| Formula | Space group | Functional | abs. cross section per particle volume (small sphere in water, 400–700 nm) [μm²/μm³] | abs. cross section per particle volume (small sphere in water, 700–1350 nm) [μm²/μm³] |
|---|---|---|---|---|
| Hf2MnCu | Fm-3m | r2SCAN meta-GGA | 15 | 4.8 |
| Hf2Zr3Rh2 | C2/m | r2SCAN meta-GGA | 15 | 4.8 |
| Y2Au4ZnSi3 | P-4m2 | r2SCAN meta-GGA | 15 | 8.2 |
| Fe2Co2Pt3 | Cmmm | r2SCAN meta-GGA | 11 | 3.8 |
| SrPd2Ge | P6_3/mmc | r2SCAN meta-GGA | 37 | 2.9 |
| YScRh | P-62m | r2SCAN meta-GGA | 15 | 6.3 |
| CsBa2Mn2H11 | I4/mmm | r2SCAN meta-GGA | 7.4 | 10 |
| Ca2BiO4 | Pbam | r2SCAN meta-GGA | 4.1 | 1.4 |
| Sb2AsTe | R-3m | r2SCAN+rVV10 | 4.3 | 0.82 |
| Ca3Mg2Al | Cmmm | r2SCAN meta-GGA | 29 | 7.7 |
| La2IrAgC | P4/mmm | r2SCAN meta-GGA | 23 | 6.3 |
| Mg4RuIrGe2 | P-6m2 | r2SCAN meta-GGA | 20 | 5.3 |
| MgIn3Ga3 | R-3 | r2SCAN meta-GGA | 3.3 | 0.87 |
| LaAuIn4 | Cmcm | r2SCAN meta-GGA | 13 | 4.0 |
| La6CoNiSn2 | I4/mmm | r2SCAN meta-GGA | 14 | 5.5 |
| Ca2Ni4InSi3 | P-4m2 | r2SCAN meta-GGA | 27 | 5.8 |
| GeTeSe | C2/m | r2SCAN+rVV10 | 8.3 | 7.3 |
| Sc2RhGe3 | Cm | r2SCAN meta-GGA | 13 | 4.6 |
| YRuRhSi2 | I-4m2 | r2SCAN meta-GGA | 19 | 6.5 |
| Na2In3Ge | Cm | r2SCAN meta-GGA | 11 | 5.1 |
| Ti6InSb | Pm-3 | r2SCAN meta-GGA | 16 | 4.5 |
| HfTiNbPd | P4mm | r2SCAN meta-GGA | 16 | 4.1 |
| Ti3InH | Pm-3m | r2SCAN meta-GGA | 17 | 4.8 |
| Sc4IrAu2Zn | R-3m | r2SCAN meta-GGA | 22 | 7.3 |
| ordered MgGa0.5Al0.5 | P4/mmm | r2SCAN meta-GGA | 5.8 | 2.9 |
| Pd8GaSi2 | C2/m | r2SCAN meta-GGA | 19 | 6.8 |
| Ba2MgIr2Ga | Ibam | r2SCAN meta-GGA | 15 | 5.3 |
| Sc3Ru2Ag | P4/mmm | r2SCAN meta-GGA | 18 | 6.0 |
| V4InGeC2 | P-6m2 | r2SCAN meta-GGA | 13 | 5.8 |
| Mg6ZnIn5 | P2/m | r2SCAN meta-GGA | 5.5 | 3.0 |
| Ca2NiSn6 | Amm2 | r2SCAN meta-GGA | 18 | 4.7 |
| Au5Al2Sn2 | P-1 | r2SCAN meta-GGA | 14 | 3.1 |